Task: estimate the r2SCAN+rVV10 result for the reaction Y-O + NH3 → Y-NH2 + H-O of one molecule with one Y-O bond in amorphous phase of Y2O3 (at one 2.21 Å bond picked as typical, with the attacked Y bonded to 6 O, and the leaving O to 4 Y at angles of 94°, 106° and 132° to the bond, with the molecule beside it, before it reacts) (remark: a learned potential made the glass; other bonds change too).
Answer: net Bader charge of the yttrium atom under attack 2.19 e, Bader charge of the leaving oxygen -1.43 e, Bader charge on the N atom of the molecule -1.47 e and Bader charge of the transferred hydrogen 0.49 e

Q: What does r2SCAN+rVV10 give for the reaction Y-O + NH3 → Y-NH2 + H-O of one molecule with one Y-O bond in amorphous Y2Si2O7 (at one 2.39 Å bond picked for a low transition state, with the attacked Y bonded to 8 O, and the leaving O to 1 Si and 2 Y at angles of 92° and 112° to the bond, with the molecule beside it, before it reacts) (remark: a learned potential made the glass; other bonds change too)?
A: The net Bader charge of the yttrium atom under attack is 2.28 e, the Bader charge of the leaving oxygen is -1.56 e, the Bader charge on the N atom of the molecule is -1.37 e and the Bader charge of the transferred hydrogen is 0.48 e.